First-principles data

GGA-PBEsol gives Cd3SnSe4 in I-42m a heat of formation of -0.42 eV per atom.

r²SCAN+rVV10 gives Mn3In2Si in No. 65 a heat of formation of -0.03 eV per atom.

GGA-PBEsol predicts that Cd3Zn3Se5Te in No. 156 has a heat of formation of -0.55 eV per atom.

PET-OMat-S (machine-learned potential) gives RbCrS2 in No. 15 (remark: doubtful: it relaxed to a cell whose proportions differ from the given one's by over 8%) a heat of formation of -0.93 eV per atom.

HSE predicts that MnFe3Co2Pd4 in No. 25 (remark: doubtful: it includes the strain energy of another functional's geometry) has a heat of formation of -0.26 eV per atom.

GGA-PBEsol gives Pd3Al in I4/mmm a heat of formation of -0.62 eV per atom.

r²SCAN predicts that Sr4CaSnS6 in No. 12 has a heat of formation of -2.10 eV per atom.

GGA-PBEsol gives Pb2HgS2Cl2 in No. 12 a heat of formation of -0.66 eV per atom.

PBEsol+D3 gives Zn2CdHg2Se2Te3 in No. 1 (P1 order with 59% unlike pairs) (remark: doubtful: it includes the strain energy of another functional's geometry) a heat of formation of -0.24 eV per atom.

GGA-PBEsol predicts that CuAg3Au3In5 in No. 156 has a heat of formation of -0.02 eV per atom.

RPA@PBEsol predicts that TiMn in No. 129 (remark: doubtful: it includes the strain energy of another functional's geometry) has a heat of formation of -0.02 eV per atom.

SevenNet-0 (machine-learned potential) predicts that In2Al2As3Sb in No. 42 has a heat of formation of -0.30 eV per atom.

GGA-PBEsol predicts that YIrAl in No. 189 has a heat of formation of -0.88 eV per atom.

GAM predicts that Au2AlGaO4 in No. 166 has a heat of formation of -1.23 eV per atom.

AM05 gives CsLaTa2O6 in No. 225 (remark: doubtful: it includes the strain energy of another functional's geometry) a heat of formation of -2.60 eV per atom.

HSE predicts that GdS2 in P21/c (remark: doubtful: it includes the strain energy of another functional's geometry) has a heat of formation of -1.87 eV per atom.

optPBE-vdW predicts that CaRhCl6 in No. 148 (remark: doubtful: it includes the strain energy of another functional's geometry) has a heat of formation of -1.38 eV per atom.

revTPSS predicts that Mg8SnSi3O16 in Pm (remark: doubtful: it includes the strain energy of another functional's geometry) has a heat of formation of -2.70 eV per atom.

r²SCAN gives V6PdPt in No. 200 a heat of formation of -0.32 eV per atom.

HSE gives Zn3P2O8 in No. 2 a heat of formation of -2.05 eV per atom. When Zn3P2O8 (phase not stated) is measured, the formation enthalpy is -2892 kJ/mol, or -2.306 eV/atom (298 K).

DFT-LDA gives Nb2W4C3N3 in P3m1 (remark: doubtful: it includes the strain energy of another functional's geometry) a heat of formation of -0.59 eV per atom.

r²SCAN gives WAlO4 in No. 65 a heat of formation of -2.69 eV per atom.

DFT-LDA gives C6H7NO3 in No. 11 (remark: doubtful: it includes the strain energy of another functional's geometry) a heat of formation of -0.40 eV per atom.

GGA-PBEsol predicts that Mn3Al2Si in No. 65 has a heat of formation of -0.31 eV per atom.

PET-MAD-S 1.6 (machine-learned potential) predicts that Cs2SnCl6 in No. 139 (started as P4/mnc) has a heat of formation of -1.81 eV per atom.

LAK gives Ba2CaAu in Pmmn (remark: doubtful: it includes the strain energy of another functional's geometry) a heat of formation of -0.40 eV per atom.

SG4 predicts that Ge2Te2Se in No. 36 has a heat of formation of -0.11 eV per atom.

GGA-PBEsol predicts that FeNi4Zn3 in P4/mmm has a heat of formation of -0.20 eV per atom.

MACE-MPA-0 (machine-learned potential) predicts that Co2CuAl4 in No. 166 has a heat of formation of -0.42 eV per atom.

r²SCAN+D3(BJ) gives VMo2S4Te2 in No. 156 a heat of formation of -0.75 eV per atom.

HSE predicts that MnRhNiGa in Pmmm (remark: doubtful: it includes the strain energy of another functional's geometry) has a heat of formation of -0.61 eV per atom.

r²SCAN gives In4C2SSe in No. 82 a heat of formation of 0.01 eV per atom.